* BaSrCdAs2 (P3m1): PBE (remark: doubtful: it includes the strain energy of another functional's geometry) ΔE_f -0.81 eV atom⁻¹
* ordered In0.25Ga0.25Al0.5N (P3m1): PET-MAD-S 1.6 (machine-learned potential) (remark: without LO-TO splitting) highest-frequency Γ mode without LO–TO splitting 791 cm-1
* Ag3In4 (Amm2): PBEsol volume per atom 21.1 Å^3/atom
* TiTaGe2 (Pmm2), +2% equibiaxial strain in (100): SCAN electronic DOS in a window of about ±0.2 eV centered on the Fermi energy 0.416 states/eV per atom, average v_F 6.200 10⁵ m/s
* B6N5P (P-6m2): GFN1-xTB (tight binding) volume per atom 10.1 Å^3/atom
* MoSSe, atomically thin sheet: HSE06 theoretical lowest direct band-gap energy E_dir 2.245 eV
* LaTaP2Cl2 (R-3m), at a pressure of 4 GPa: PBE unit cell dimension a 4.695 Å, cell length c 20.62 Å, mass per unit volume 5.728 g/cc, mean nearest-neighbour distance 2.576 Å, shortest La–X distance (X in the first shell) 2.916 Å, longest La bond length in the first coordination shell 3.136 Å
* AgSb3 (Pm-3m): LDA (remark: doubtful) electronic DOS in a window of about ±0.2 eV centered on the Fermi energy 0.616 states/eV per atom, average v_F 6.278 10⁵ m/s
* Fe2Pt3 (R-3m), -1.5% equibiaxial strain in (0001): SevenNet-0 (machine-learned potential) volume per atom 13.5 Å^3/atom
* NaVSeS (P-6m2): LDA second-order elastic constant C33 147.5 GPa, second-order elastic constant C44 44.68 GPa, VRH Poisson's ratio 0.234, polycrystalline longitudinal sound velocity 5.686 km/s, shear sound speed (polycrystalline) 3.353 km/s, Debye temperature from elastic constants 432.9 K
* SnGeBi2Te5 (R3m), +1.5% shear deformation between [1-100] and [0001]: rev-vdW-DF2 (remark: doubtful: the k-points may have missed a band edge, or a crossing of bands) theoretical energy band gap 0.25 eV
* Al2NP (P3m1), +2.4% equibiaxial strain in (0001): r2SCAN volume per atom 15.5 Å^3/atom